{"compound": "Fe₇Ni₂", "system": "thin (0001)-oriented layer, thickness ≈ 7 Å, indexed as {111} in the underlying cubic cell, Mn substituted for the outermost Fe", "method": "optPBE-vdW", "magnetization M [μ_B/atom]": 2.50}